With PET-OMat-S (machine-learned potential), we obtain for monoclinic GaAlAsP [Pm, no. 6] (1/1 superlattice) a V/N of 22.2 Å³ per atom.
With PBE0, we obtain for trigonal TiSnSe4 [P3m1, no. 156] (remark: doubtful: the step to a band edge, which was taken from another method's bands, may not hold here) a computed energy band gap of 1.20 eV.
Calculations on tetragonal CoNiGe4 [P4/mmm, no. 123] with PBEsol yield a V/N of 14.8 Å³ per atom.
With PBEsol, we obtain for monoclinic CdHg2Se3 [C2, no. 5] an average distance from Cd to its 4 nearest neighbors of 2.681 Å.
With r2SCAN, we obtain for a 2D sheet of ZrSeTe (two monolayers in the same orientation, tellurium above selenium) (remark: doubtful: the smearing may have much effect on the result) a computed energy band gap of 0.34 eV.
Calculations on a 2D sheet of antimony selenide with revPBE+D3(BJ) yield an electron affinity χ of 4.66 eV.
With BLYP, we obtain for orthorhombic MgZnCd2Te4 [Pmm2, no. 25] (1/1 superlattice) a directionally averaged hole effective mass (harmonic mean) of 0.224 m₀.
With LDA, we obtain for a 2D sheet of platinum dioxide (bilayer, 0° twist, O over deeper-lying O) an electron affinity χ of 5.46 eV.
With PBEsol, we obtain for orthorhombic Na2TaNbO6 [Pmm2, no. 25] (1/1 superlattice) a V/N of 12.3 Å³ per atom.
Calculations on trigonal Cs4PdPtC4 [P-3m1, no. 164] (2/2 superlattice) with PBE yield a computed energy band gap of 1.46 eV.
With MACE-MPA-0 (machine-learned potential), we obtain for SrBaHfSnO6 [P4mm] (1 + 1 superlattice) a ΔEf of -2.93 eV per atom.
With r2SCAN, we obtain for Ga4PAsBiSb [Cm] (2 + 2 superlattice) a ΔEf of -0.22 eV per atom.
With MS2, we obtain for HgZnSeS [R3m] (1 + 1 superlattice) (remark: doubtful: it includes the strain energy of another functional's geometry) a ΔEf of -0.40 eV per atom.
With PBEsol, we obtain for tetragonal tantalum dioxyfluoride [P4/mmm, no. 123] a computed energy band gap of 1.47 eV. When TaO2F (Pm-3m) is measured, the optical gap is 4.1 eV (powder, diffuse reflectance).
Calculations on a 2D sheet of InGaO2 (bilayer, parallel stacking, O over O) with PBE+D3(BJ) yield an interlayer binding energy of the bilayer of 0.210 J/m^2.
Calculations on a 2D sheet of indium monosulfide (bilayer, 180° twist, S on top of In) with HSE06@PBE yield an ionization potential of 6.60 eV.
Calculations on a 2D sheet of platinum disulfide (bilayer, parallel stacking, S over S) with LDA yield an ionization potential of 6.25 eV.
With HSEsol, we obtain for a sheet of CdBr2 (two layers, parallel, Br over a deeper Br) a computed energy band gap of 4.21 eV.
Calculations on trigonal Cd3HgSeSTe2 [P3m1, no. 156] (1/1 superlattice) with LDA (remark: doubtful) yield a VRH shear modulus G of 12.75 GPa, a Young's modulus (Voigt–Reuss–Hill average) of 35.30 GPa, an elastic constant C11 of 66.83 GPa, an elastic constant C12 of 47.08 GPa, an elastic constant C13 of 36.05 GPa and an elastic constant C33 of 84.28 GPa.
Calculations on rhombohedral Fe2Co2PdPtNi2 [R3m, no. 160] (2/2 superlattice) with PBE yield a density of 10.59 g/cm^3, an average nearest-neighbor distance of 2.522 Å, an a of 2.662 Å, a length of lattice vector c of 99.39 Å, an average distance from Pt to its 12 nearest neighbors of 2.674 Å and an average distance from Pd to its 12 nearest neighbors of 2.662 Å.
With PBEsol, we obtain for hexagonal Cu2ScGaO4 [P-6m2, no. 187] (2/2 superlattice) a bulk modulus B0 of 154 GPa.
Calculations on rutile VO2 [P42/mnm] with r2SCAN yield a computed energy band gap of 0.00 eV. As measured, VO2 (monoclinic) has a band gap of 0.7 eV (semiconducting phase below 68 C).
Calculations on monoclinic HfZrN2 [C2/m, no. 12] with PBEsol yield a V/N of 11.6 Å³ per atom.
With SevenNet-l3i5 (machine-learned potential), we obtain for tetragonal Li2SrTa2O7 [I4/mmm, no. 139] a ΔEf of -2.81 eV per atom.